Formula  Symmetry  Case  Theory  Remark  Volume [Å³ per atom]
NbCoNiAl  F-43m  -1.5% biaxial strain in the (001) plane  LDA  doubtful  12